Simulation summary

With vdW-DF2, we obtain for antifluorite Mg2Ge (space group Fm-3m) a lowest optical phonon frequency at Γ (imaginary shown as negative) of 197.2 cm-1.
Calculations on In2 N1 P1 (space group R3m) with SevenNet-l3i5 (machine-learned potential) yield a lowest optical phonon frequency at Γ (imaginary shown as negative) of 63.28 cm-1.